| crystal | space group | system | method | computed bandgap [eV] | measured |
|---|---|---|---|---|---|
| Pt$_{3}$S$_{2}$Se$_{4}$ | Cm, no. 8 | - | optB88-vdW | 0.00 | - |
| Mg$_{2}$GeSiO$_{6}$ | Cc, no. 9 | +2.4% isotropic strain within the (010) plane | RPBE+D3 | 3.46 | - |
| LaI2 | I4/mmm | - | PBE+D3 | 0.00 | band gap 0 eV (metallic, no gap) |
| AlB3N2P2 | - | sheet, -1.5% biaxial strain in its plane | DFT-PBEsol | 1.28 | - |
| Fe9PtPd2 | Cmmm | +1.8% shear strain between [100] and [010] | DFT-PBEsol | 0.00 | - |
| O3-NaCoO2 | R-3m | +3% uniaxial strain along [1-100] | DFT (LDA) | 0.69 | - |
| Ge$_{2}$HfSiN$_{4}$O$_{2}$ | P1, no. 1 | -1% [010] uniaxial strain | GW (G₀W₀@PBE) | 4.71 | - |
| open-framework silicon (Si24) | - | -0.75% isotropic strain within the (001) plane | DFT-PBE | 0.48 | unstrained Si (Si24, orthorhombic, Cmcm): band gap 1.3 eV (direct, approximate value) |
| NaMgBO$_{3}$ | C2/c, no. 15 | - | DFT (LDA) | 3.64 | - |
| BaNaAgSnSe$_{4}$ | C2, no. 5 | at a pressure of 2 GPa | DFT-PBE | 0.69 | - |
| ordered Ge$_{0.5}$Si$_{2.5}$N$_{4}$ | I$\bar{4}$, no. 82 | -2% isotropic strain within the (110) plane | HSE06@PBE | 5.20 | - |
| Ti$_{2}$Si$_{3}$C$_{5}$ | P3m1, no. 156 | +2.4% [1$\bar{1}$00] uniaxial strain | HSE03 | 1.48 | - |